Task: estimate the GFN1-xTB (tight binding) result for AlGaIn4N6 (space group #156).
Answer: shear modulus (Hill average) 32.20 GPa, Young's modulus (Hill average) 85.48 GPa, elastic constant C11 127.0 GPa, elastic constant C12 59.11 GPa, elastic constant C13 55.75 GPa and elastic constant C33 148.6 GPa

Q: What does DFT-PBEsol give for B1 PbS?
A: The shear modulus (Hill average) is 32.08 GPa, the Young's modulus (Hill average) is 81.54 GPa, the elastic constant C11 is 144.6 GPa, the elastic constant C12 is 16.74 GPa, the elastic constant C44 is 19.44 GPa and the highest zone-centre vibration of the computed cell is 121.2 cm⁻¹.
Measurements on it find a shear modulus of 32.6 GPa (galena, isotropic mean value for mineral), a Young's modulus of 70.2 GPa (300 K, ultrasonic pulse-echo), a C11 of 126.1 GPa (rock salt, 300 K), a C12 of 29.8 GPa (300 K) and a C44 of 25 GPa (galena, single crystal, 298 K).

Q: What does DFT-PBEsol give for ZnLiRbF6 (space group #149)?
A: The shear modulus (Hill average) is 8.91 GPa, the Young's modulus (Hill average) is 24.08 GPa, the elastic constant C11 is 39.49 GPa, the elastic constant C12 is 25.08 GPa, the elastic constant C13 is 18.81 GPa and the elastic constant C33 is 38.41 GPa.

Q: What does SevenNet-0 (machine-learned potential) give for Nb2VAu (space group Ama2)?
A: The shear modulus (Hill average) is 34.49 GPa, the Young's modulus (Hill average) is 97.27 GPa, the Poisson's ratio (Hill average) is 0.410, the longitudinal speed of sound in a polycrystal is 4.651 km/s, the transverse speed of sound in a polycrystal is 1.815 km/s and the elastic Debye temperature is 237.3 K.

Q: What does SevenNet-0 (machine-learned potential) give for Ag2ZnTiS4 (space group I-4)?
A: The shear modulus (Hill average) is 13.64 GPa, the Young's modulus (Hill average) is 37.53 GPa, the elastic constant C11 is 61.03 GPa, the elastic constant C12 is 44.74 GPa, the elastic constant C13 is 43.89 GPa and the elastic constant C33 is 64.86 GPa.

Q: What does PET-OMat-S (machine-learned potential) give for SnRhZr6 (space group #200)?
A: The shear modulus (Hill average) is 16.58 GPa, the Young's modulus (Hill average) is 47.25 GPa, the elastic constant C11 is 189.6 GPa, the elastic constant C12 is 62.07 GPa, the elastic constant C44 is 3.47 GPa and the Poisson's ratio (Hill average) is 0.425.

Task: estimate the PET-OMAD-S (machine-learned potential) result for Ti3VC4 (space group Pm-3m).
Answer: shear modulus (Hill average) 155.0 GPa, Young's modulus (Hill average) 386.9 GPa, highest zone-centre vibration of the computed cell 617.7 cm⁻¹, energy of mixing from TiC and VC in the Fm-3m structure -6.771 meV/atom, Poisson's ratio (Hill average) 0.248 and longitudinal speed of sound in a polycrystal 9.386 km/s

Task: estimate the MACE-MPA-0 (machine-learned potential) result for Zn5Mo (space group #65).
Answer: shear modulus (Hill average) 49.35 GPa, Young's modulus (Hill average) 131.0 GPa, Poisson's ratio (Hill average) 0.328, longitudinal speed of sound in a polycrystal 4.866 km/s, transverse speed of sound in a polycrystal 2.464 km/s and elastic Debye temperature 338.0 K